Formula & Space group & Case & Theory & Result \\
\hline
LaOH & R-3m & - & DFT-r2SCAN & mean atomic volume 16 Å³ per atom \\
Zr₃Ge₂ & P4/mbm & Hf dopant on a Zr site (4-fold site), 1 in 18 & HSE03 & average DOS within approximately ±0.4 eV of the Fermi level 0.622 states/eV per atom \\
La₂AlSi & P2₁/m & (100) surface, 11.7 Å film & HISS & average DOS within approximately ±0.2 eV of the Fermi level 0.929 states/eV per atom \\
La₃Pd₂Au₃ & Cmcm & (010) surface, 10.5 Å film & HISS & calculated band-gap energy 0.0 eV \\